First-principles data

ordered AlP0.75As0.25 (#38) / DFT (PBEsol) / bulk modulus: 83 GPa
ordered Mg0.75Hg0.25O (#65) / DFT (PBEsol) / bulk modulus: 148 GPa
Mg2O7V2 (#12) / DFT (PBEsol) / bulk modulus: 111 GPa
F6Li2MoNa (#148) / DFT (PBEsol) / bulk modulus: 55 GPa
Na2Li2ZrO4 (C2/m) / DFT (PBEsol) / bulk modulus: 72 GPa
Al2NiTa (#123) / HISS / bulk modulus: 177 GPa
SrCuAsF (P4/nmm) / HSEsol / bulk modulus: 69 GPa
SiC (I212121) / r2SCAN meta-GGA / bulk modulus: 190 GPa; vs experiment: SiC (cubic, F-43m): bulk modulus = 225 GPa
LuO2Rb (#194) / DFT (PBEsol) / bulk modulus: 92 GPa
Al5As4Ga3P4 (#160) / DFT (PBEsol) / bulk modulus: 78 GPa
ZrVRu2 (P4/mmm) / PET-OMat-S (machine-learned potential) / bulk modulus: 197 GPa
Ta2Ti3Ir (R-3m) / HSE06 hybrid DFT / bulk modulus: 195 GPa